Compound & System & Theory & Remark & BDE at 0 K [eV] \\
\hline
gas-phase dissociation CoCp(CO)(NMe3) → CoCp(NMe3) + CO & - & ωB97M-V//ωB97X-D3(BJ) & not checked against measurements; a ground state's spin is unsure & 1.04 \\
gas-phase dissociation ScCl2(NEtMe) → ScCl(NEtMe) + Cl & - & CCSD(T)//ωB97X-D3(BJ) & not checked against measurements & 5.42 \\
the gas-phase dissociation Hf(SiCl3)(NMe2)3 → Hf(SiCl3)(NMe2)2 + NMe2 & - & ωB97M-V//ωB97X-D3(BJ) & not checked against measurements & 4.54 \\
gas-phase reaction Pt(CO)$_{2}$(C5H5N) → Pt(CO)$_{2}$ + C5H5N & py: pyridine & PBE0-D3(BJ)//ωB97X-D3(BJ) & not checked against measurements & 0.65 \\
gas-phase dissociation CoCl2(OMe2) → CoCl(OMe2) + Cl & - & CCSD(T)//ωB97X-D3(BJ) & not checked against measurements & 3.82 \\
gas-phase dissociation PdCpF → PdCp + F & - & CCSD(T)//ωB97X-D3(BJ) & not checked against measurements; a ground state's spin is unsure; a structure keeps a stray imaginary mode & 3.80 \\